{"compound": "Si: silicon with 1 H added and 2 Si removed, in charge state −1, structure 53e206", "method": "PBEsol", "energy change from the start [eV]": -1.20}